DFT results

Formula  Case  Functional  Remark  Stable charge state in the p-type limit (E_F at the top of the 4H-SiC valence band) [e]  Stable charge state for E_F at the 4H-SiC conduction band minimum [e]
interstitially incorporated C close to where the Al2O3 film meets the 4H-SiC(0001) substrate  0.7 Å into the amorphous Al2O3 from interface 1, the Si face, (0001), of 4H-SiC against Al2O3, bonded to 1 C + 3 Si at charge +2, bonded to 4 Si at charge -2  hybrid DFT (HSE06)  one site in one model; shallow levels aren't counted; includes a wider rearrangement of the stack; the defect moves or rebonds away from this site; its depth differs with its charge  2  -2
Al-for-Si substitution in the near-interface region of SiO2 on polar-oriented 4H-SiC  0.6 Å into the 4H-SiC from its (0001) silicon-face interface with SiO2 (interface 1)  hybrid DFT (HSE06)  one site in one model; shallow levels aren't counted  0.00  -1